Simulation summary

According to PBEsol, Al2RuN3 [No. 59] has a lattice parameter a of 2.872 Å, a lattice constant b of 4.148 Å, a length of lattice vector c of 8.857 Å, a crystallographic density Dx of 6.202 g/cc, a ⟨dNN⟩ of 2.010 Å and a minimum interatomic distance of 1.997 Å.

According to PBEsol, Si substituting for As in Mg3Sb2As2P2 [Cmm2] (12.5% Si) has a lattice parameter a of 8.624 Å, a lattice constant b of 8.838 Å, a length of lattice vector c of 6.233 Å, an average distance from the impurity site to the 5 nearest atoms of 2.759 Å and a volume change per atom of -0.352 %.

According to r2SCAN+D3(BJ), rhombohedral BiI3 [No. 148] has a lattice parameter a of 7.583 Å, a length of lattice vector c of 20.99 Å, a crystallographic density Dx of 5.620 g/cc, a ⟨dNN⟩ of 3.084 Å and an average layer-to-layer distance of 6.997 Å. Measurements on it find a = 7.5, c = 20.68 Å (BiI3 type) and a density of 5.8 g/cm³ (hexagonal, 298 K).

According to PBEsol, Ti2PbCaO6 [No. 25] has a lattice parameter a of 3.763 Å, a lattice constant b of 7.597 Å and a length of lattice vector c of 4.394 Å.

At the PBE level, Pb(Pt) (8-fold site) in PtFe2Mn [No. 25] (x_Pb = 25%) shows a lattice parameter a of 3.553 Å, a lattice constant b of 3.995 Å, a length of lattice vector c of 7.836 Å, an average distance from the impurity site to the 8 nearest atoms of 2.718 Å and a volume change per atom of 3.557 %.

According to PBE, In(Sn) (site 1 of 2) in ε-Sn2Au (1 of 16 replaced) has a lattice parameter a of 7.067 Å, a lattice constant b of 7.133 Å, a length of lattice vector c of 12.17 Å, an average distance from the impurity site to the 4 nearest atoms of 2.879 Å and a volume change per atom of 0.164 %.

According to PBE, NiFe [P2/m] has a lattice parameter a of 4.392 Å, a lattice constant b of 2.514 Å, a length of lattice vector c of 8.332 Å, a crystallographic density Dx of 8.392 g/cc, a ⟨dNN⟩ of 2.493 Å and a conventional-cell β of 99.75 °. Experimentally, NiFe (tetrataenite, P4/mmm) has a density of 8.275 g/cm³ (calculated from cell).

According to PBE+D3(BJ), S(Br) in P-AuBr (+1.2% (001) epitaxial strain, dopant fraction 1/16) has a lattice parameter a of 4.256 Å, a length of lattice vector c of 12.01 Å, an average distance from the impurity site to the 2 nearest atoms of 2.270 Å and a volume change per atom of -1.145 %.

At the PBE level, Y substituting for La in LaRu3B2 [P6/mmm] (25% Y) shows a lattice parameter a of 5.579 Å, a length of lattice vector c of 3.027 Å, an average distance from the impurity site to the 20 nearest atoms of 3.168 Å and a volume change per atom of -0.843 %.

According to r²SCAN, Cl substituting for O in BaWO4 [C2/c] (1 in 16) has a lattice parameter a of 8.062 Å, a lattice constant b of 12.79 Å, a length of lattice vector c of 5.771 Å, a mean nearest-neighbor distance dNN of the dopant site of 2.421 Å and a volume change per atom of 3.252 %.

According to PBEsol, TcReO6 [No. 123] has a lattice parameter a of 5.296 Å and a length of lattice vector c of 3.745 Å.

At the r²SCAN level, CdHg3Te4 [P-43m] shows a lattice parameter a of 6.576 Å.

According to PBEsol, Ag has a lattice parameter a of 4.054 Å, a crystallographic density Dx of 10.75 g/cc, a ⟨dNN⟩ of 2.867 Å and a minimum interatomic distance of 2.867 Å. Experimentally, it has a = 4.087 Å (fcc, powder) and a density of 10.5 g/cm³ (pure).

According to PBEsol, a (001) thin film of Zr2N2O (thickness ≈ 8 Å, indices referred to the ordered cell) has a lattice parameter a of 3.108 Å, a lattice constant b of 8.473 Å, a ⟨dNN⟩ of 2.036 Å and a thickness between the outermost atoms of 7.694 Å.

According to r2SCAN+rVV10, Ge2SeTe [P21/m] has a lattice parameter a of 9.170 Å, a lattice constant b of 3.981 Å, a length of lattice vector c of 12.30 Å, a crystallographic density Dx of 5.603 g/cc, a ⟨dNN⟩ of 2.629 Å and a conventional-cell β of 111.7 °.

According to r²SCAN, Ga(Si) (site 4 of 4) in SnSi4C3Ge2 [No. 156] (x_Ga = 8.33%) has a lattice parameter a of 3.486 Å, a length of lattice vector c of 14.73 Å, an average distance from the impurity site to the 3 nearest atoms of 2.224 Å and a volume change per atom of 0.666 %.